{"formula": "MgRb2Te4", "sg": "No. 122", "xc": "r2SCAN+rVV10", "density ρ [g cm⁻³]": 3.96, "ΔE vs. competing phases [meV per atom]": 69, "cohesive energy [eV atom⁻¹]": 2.79}
{"formula": "Zn4Ni2Ca13", "sg": "No. 71", "xc": "r2SCAN", "density ρ [g cm⁻³]": 2.47, "ΔE vs. competing phases [meV per atom]": 52, "cohesive energy [eV atom⁻¹]": 2.30, "DOS at E_F [per eV per atom]": 0.77}
{"formula": "GeP", "sg": "No. 107", "experimental value": "GeP (tetragonal high-pressure phase (distorted NaCl), quenched, I4mm): density 4.9 g/cm³ (X-ray density)", "xc": "r2SCAN+rVV10", "density ρ [g cm⁻³]": 4.85, "ΔE vs. competing phases [meV per atom]": 104, "cohesive energy [eV atom⁻¹]": 3.72, "DOS at E_F [per eV per atom]": 0.25}
{"formula": "YLaS3", "sg": "No. 63", "xc": "r2SCAN", "density ρ [g cm⁻³]": 4.38, "ΔE vs. competing phases [meV per atom]": -1, "cohesive energy [eV atom⁻¹]": 5.86}
{"formula": "Cu2FeSiS4", "sg": "P-4m2", "experimental value": "Cu2FeSiS4 (orthorhombic, Pmn21): density 3.85 g/cm³ (calculated from X-ray cell)", "xc": "r2SCAN", "density ρ [g cm⁻³]": 3.91, "ΔE vs. competing phases [meV per atom]": 153, "cohesive energy [eV atom⁻¹]": 4.04, "DOS at E_F [per eV per atom]": 0.43}
{"formula": "L12-ordered IrMn3", "experimental value": "density 11070 kg/m³ (L12 (AuCu3 type))", "xc": "r2SCAN", "density ρ [g cm⁻³]": 10.66, "cohesive energy [eV atom⁻¹]": 4.57, "DOS at E_F [per eV per atom]": 0.37}
{"formula": "tetragonal WO3", "sg": "No. 130", "experimental value": "WO3 (P21/c): density 7.16 g/cm³ (crystalline, approximate)", "xc": "r2SCAN+D4", "density ρ [g cm⁻³]": 7.19, "ΔE vs. competing phases [meV per atom]": 7}
{"formula": "HgLi3N", "sg": "No. 221", "xc": "r2SCAN", "density ρ [g cm⁻³]": 5.91, "ΔE vs. competing phases [meV per atom]": 63, "cohesive energy [eV atom⁻¹]": 2.34, "DOS at E_F [per eV per atom]": 0.04}
{"formula": "Ba3Si2As4", "sg": "C2/c", "xc": "r2SCAN+rVV10", "density ρ [g cm⁻³]": 4.69, "ΔE vs. competing phases [meV per atom]": -6, "cohesive energy [eV atom⁻¹]": 4.17}
{"formula": "PtMg2Si", "sg": "No. 194", "xc": "PBE", "density ρ [g cm⁻³]": 6.55, "cohesive energy [eV atom⁻¹]": 3.88, "DOS at E_F [per eV per atom]": 0.24}
{"formula": "ZnRbP", "sg": "No. 194", "xc": "LAK", "density ρ [g cm⁻³]": 3.77, "ΔE vs. competing phases [meV per atom]": -106}
{"formula": "Rh3Ca2O7", "sg": "No. 12", "xc": "r2SCAN", "density ρ [g cm⁻³]": 6.30, "ΔE vs. competing phases [meV per atom]": 56, "cohesive energy [eV atom⁻¹]": 5.08, "DOS at E_F [per eV per atom]": 0.04}
{"formula": "GaLiO2", "sg": "No. 62", "case": "NSP calculation", "experimental value": "GaLiO2 (orthorhombic, class 2mm, Pna21): density 4.19 g/cm³", "xc": "r2SCAN+U+rVV10", "density ρ [g cm⁻³]": 5.33}
{"formula": "FeYSrO4", "sg": "No. 129", "xc": "r2SCAN+U", "density ρ [g cm⁻³]": 5.45, "ΔE vs. competing phases [meV per atom]": 55}
{"formula": "PdK4TeSe4", "sg": "No. 47", "xc": "r2SCAN+rVV10", "density ρ [g cm⁻³]": 4.11, "cohesive energy [eV atom⁻¹]": 3.13}
{"formula": "Hg2TlSbTe4", "sg": "No. 164", "xc": "r2SCAN+rVV10", "density ρ [g cm⁻³]": 7.51, "ΔE vs. competing phases [meV per atom]": 27, "cohesive energy [eV atom⁻¹]": 2.26}
{"formula": "Ti2N", "sg": "No. 62", "experimental value": "Ti2N (P42/mnm): density 4.913 g/cm³ (X-ray density)", "xc": "r2SCAN", "density ρ [g cm⁻³]": 4.93, "ΔE vs. competing phases [meV per atom]": 14, "cohesive energy [eV atom⁻¹]": 6.16, "DOS at E_F [per eV per atom]": 0.49}
{"formula": "monoclinic Pt2LaGe2", "sg": "No. 14", "xc": "r2SCAN", "density ρ [g cm⁻³]": 11.47, "ΔE vs. competing phases [meV per atom]": -69, "cohesive energy [eV atom⁻¹]": 5.66, "DOS at E_F [per eV per atom]": 0.38}
{"formula": "SrSiO3", "sg": "Pm-3m", "case": "no spin", "experimental value": "SrSiO3 (hexagonal SrSiO3): density 3.65 g/cm³ (single crystal)", "xc": "PBE", "density ρ [g cm⁻³]": 5.40, "cohesive energy [eV atom⁻¹]": 5.80}
{"formula": "AuNa5Sb2", "sg": "No. 166", "xc": "r2SCAN+rVV10", "density ρ [g cm⁻³]": 4.30, "ΔE vs. competing phases [meV per atom]": 11, "cohesive energy [eV atom⁻¹]": 2.41}
{"formula": "AlScTlF7", "sg": "No. 6", "case": "NSP calculation", "xc": "r2SCAN+rVV10", "density ρ [g cm⁻³]": 4.95, "cohesive energy [eV atom⁻¹]": 5.32}
{"formula": "WOCl2", "sg": "No. 12", "experimental value": "WOCl2 (monoclinic): density 5.92 g/cm³", "xc": "r2SCAN+rVV10", "density ρ [g cm⁻³]": 5.94, "ΔE vs. competing phases [meV per atom]": -17, "cohesive energy [eV atom⁻¹]": 4.99, "DOS at E_F [per eV per atom]": 0.26}
{"formula": "Cu3Pt2IrMn2", "sg": "No. 123", "xc": "r2SCAN", "density ρ [g cm⁻³]": 13.78, "ΔE vs. competing phases [meV per atom]": 51, "cohesive energy [eV atom⁻¹]": 4.92, "DOS at E_F [per eV per atom]": 0.45}
{"formula": "Y2LiH6", "sg": "No. 71", "xc": "r2SCAN", "density ρ [g cm⁻³]": 3.09, "cohesive energy [eV atom⁻¹]": 3.23, "DOS at E_F [per eV per atom]": 0.19}